{"formula": "Zn4ZrP2As2", "sg": "P4/mmm", "xc": "revPBE", "D(E) averaged from about 0.4 eV below to about 0.4 eV above EF [states/eV per atom]": 0.170}
{"formula": "Sn2CuAuNi4", "sg": "R-3m", "case": "point defect Au_Ni[0] (next to 1 Au, 3 Cu, 6 Ni and 4 Sn), 32 atoms per supercell", "xc": "PBEsol", "D(E) averaged from about 0.4 eV below to about 0.4 eV above EF [states/eV per atom]": 0.491}
{"formula": "alpha-Fe", "xc": "WC", "D(E) averaged from about 0.4 eV below to about 0.4 eV above EF [states/eV per atom]": 0.881, "spin polarisation near the Fermi level [%]": 34.86, "highest spin moment of any atom [Bohr magnetons]": 2.179, "experimental value": "ordered moment = 2.175 μB (α, for Fe, 300 K, spin moment)"}
{"formula": "TaSi2", "sg": "P3_112", "case": "point defect Sb_Si, substitution level 1/18", "xc": "PBEsol", "D(E) averaged from about 0.4 eV below to about 0.4 eV above EF [states/eV per atom]": 0.310}
{"formula": "Ti2ZrO", "sg": "Cmmm", "case": "point defect W_Zr (14-fold site), 25% W doping", "xc": "LDA", "D(E) averaged from about 0.4 eV below to about 0.4 eV above EF [states/eV per atom]": 0.820}
{"formula": "Al", "sg": "I4/mmm", "case": "point defect Si_Al, substitution level 1/36", "xc": "PBEsol", "D(E) averaged from about 0.4 eV below to about 0.4 eV above EF [states/eV per atom]": 0.389}
{"formula": "VNb3Se8", "sg": "P3m1", "xc": "PBE+D3(BJ)", "D(E) averaged from about 0.4 eV below to about 0.4 eV above EF [states/eV per atom]": 0.652, "spin polarisation near the Fermi level [%]": -8.18, "highest spin moment of any atom [Bohr magnetons]": 0.836}
{"formula": "Ni2PdCo3Fe6", "sg": "Cmmm", "case": "point defect V_Co[0] (next to 8 Fe, 3 Ni and 1 Pd), 24 atoms per supercell", "xc": "PBEsol", "D(E) averaged from about 0.4 eV below to about 0.4 eV above EF [states/eV per atom]": 1.037, "spin polarisation near the Fermi level [%]": -40.96, "net μ_spin per cell [Bohr magnetons]": 42.28, "highest spin moment of any atom [Bohr magnetons]": 2.681}
{"formula": "Si3C2Ge", "sg": "P2_1", "case": "point defect As_C (site 1 of 2), substitution level 1/8", "xc": "rSCAN", "D(E) averaged from about 0.4 eV below to about 0.4 eV above EF [states/eV per atom]": 0.133}
{"formula": "Mo2SeTe3", "sg": "Pm", "case": "Bi substituting for Te (site 3 of 6), 16.7% Bi", "xc": "MS2", "D(E) averaged from about 0.4 eV below to about 0.4 eV above EF [states/eV per atom]": 0.425}
{"formula": "HfSnTe2Se2", "case": "sheet", "xc": "PBE", "D(E) averaged from about 0.4 eV below to about 0.4 eV above EF [states/eV per atom]": 0.296}
{"formula": "TiZrSi2", "sg": "Pmn2_1", "case": "point defect Al_Si (next to 2 Si, 4 Ti and 3 Zr), substitution level 1/16", "xc": "PBE", "D(E) averaged from about 0.4 eV below to about 0.4 eV above EF [states/eV per atom]": 0.374}
{"formula": "GeSi3", "sg": "R-3", "xc": "PBE", "D(E) averaged from about 0.4 eV below to about 0.4 eV above EF [states/eV per atom]": 0.130}
{"formula": "Al2Ta3Ti3C4", "sg": "P-3m1", "xc": "PBE", "D(E) averaged from about 0.4 eV below to about 0.4 eV above EF [states/eV per atom]": 0.306}
{"formula": "Sn2Ga3Ba", "sg": "P-3m1", "xc": "rVV10", "remark": "doubtful", "D(E) averaged from about 0.4 eV below to about 0.4 eV above EF [states/eV per atom]": 0.379}
{"formula": "NaLiPt4", "sg": "F-43m", "xc": "r2SCAN", "remark": "doubtful", "D(E) averaged from about 0.4 eV below to about 0.4 eV above EF [states/eV per atom]": 0.371}
{"formula": "NbZrTiHfO8", "sg": "P2", "xc": "PBE", "D(E) averaged from about 0.4 eV below to about 0.4 eV above EF [states/eV per atom]": 0.326, "spin polarisation near the Fermi level [%]": 56.89, "highest spin moment of any atom [Bohr magnetons]": 0.445, "E_mix (ref. Hf2ZrNbO8 and Ti2ZrNbO8, both C222) [meV per atom]": -0.911}
{"formula": "Ga3Ti2Hf3", "sg": "P6_3/mcm", "case": "point defect V_Ti[0], 32 atoms per supercell", "xc": "LDA", "remark": "doubtful: the average over energy may be far from the value at the Fermi level itself, and can even change the other way", "D(E) averaged from about 0.4 eV below to about 0.4 eV above EF [states/eV per atom]": 0.953}
{"formula": "Al4W", "sg": "P1", "case": "point defect W_Al[0] (site 6 of 7), 30 atoms per supercell", "xc": "LDA", "D(E) averaged from about 0.4 eV below to about 0.4 eV above EF [states/eV per atom]": 0.321}
{"formula": "Cu2SeBr", "sg": "R3m", "case": "Cl substituting for Br, 1 in 7", "xc": "PBE+D3(BJ)", "D(E) averaged from about 0.4 eV below to about 0.4 eV above EF [states/eV per atom]": 0.516}
{"formula": "TaVSe4", "sg": "P-6m2", "case": "point defect Sb_Se (next to 3 V), -0.8% equibiaxial strain parallel to (0001), Sb doping level 6.25%", "xc": "PBE+D3(BJ)", "D(E) averaged from about 0.4 eV below to about 0.4 eV above EF [states/eV per atom]": 0.620, "spin polarisation near the Fermi level [%]": -8.22, "net μ_spin per cell [Bohr magnetons]": 3.467, "highest spin moment of any atom [Bohr magnetons]": 0.857}
{"formula": "AlInNSb", "sg": "R3m", "case": "point defect Ge_Sb, substitution level 1/7", "xc": "PBE", "D(E) averaged from about 0.4 eV below to about 0.4 eV above EF [states/eV per atom]": 0.243}
{"formula": "hcp Os", "case": "point defect Ag_Os, substitution level 1/36", "xc": "PBE", "D(E) averaged from about 0.4 eV below to about 0.4 eV above EF [states/eV per atom]": 0.610}
{"formula": "FeB-type LaSi", "case": "point defect In_Si, 6.25% In doping", "xc": "LDA", "D(E) averaged from about 0.4 eV below to about 0.4 eV above EF [states/eV per atom]": 0.821}